DFT results

ωB97X-D3(BJ) gives the reactant complex of the gas-phase ligand exchange Mo(CH2CHCH2)Cp(CO)2 + AlH3 → MoH(CH2CHCH2)(CO)2 + AlH2Cp (singlet) an entropy difference ΔS vs. free reactants (298 K, 1 bar) of -132.9 J/(mol K), an oxygen–aluminum interatomic distance for the additional bond joining the reactants of 2.03 Å, an O-Al Mayer bond order (extra bond between the reactants) of 0.40 and a Hirshfeld group charge Q of the atoms originating from the first reactant of 0.28 e.
ωB97X-D3(BJ) predicts that the post-reaction complex for the gas-phase ligand metathesis MoO2Cl2 + AlI3 → MoO2ClI + AlClI2 (singlet) has an entropy difference ΔS vs. free reactants (298 K, 1 bar) of -174.0 J/(mol K), an oxygen–aluminum interatomic distance for the additional bond joining the reactants of 1.86 Å, an O-Al Mayer bond order (extra bond between the reactants) of 0.65 and a Hirshfeld group charge Q of the atoms originating from the first reactant of 0.01 e.
ωB97X-D3(BJ) gives the reactant complex for gas-phase abstraction from InCl3 by SiH3 to give InCl2 and SiH3Cl (doublet) an entropy difference ΔS vs. free reactants (298 K, 1 bar) of -119.7 J/(mol K), an indium–silicon interatomic distance for the additional bond joining the reactants of 2.81 Å, an In-Si Mayer bond order (extra bond between the reactants) of 0.38, a Hirshfeld group charge Q of the atoms originating from the first reactant of -0.22 e and a total spin population on the atoms of the first reactant of 0.39.
ωB97X-D3(BJ) predicts that the reactant complex of the gas-phase abstraction Pt(CH3)2(cod) + H → Pt(CH2)(CH3)(cod) + H2 (doublet; cod: 1,5-cyclooctadiene) has an entropy difference ΔS vs. free reactants (298 K, 1 bar) of -99.6 J/(mol K), a platinum–hydrogen interatomic distance for the additional bond joining the reactants of 1.63 Å, a Pt-H Mayer bond order (extra bond between the reactants) of 0.80, a Hirshfeld group charge Q of the atoms originating from the first reactant of 0.07 e and a total spin population on the atoms of the first reactant of 0.80.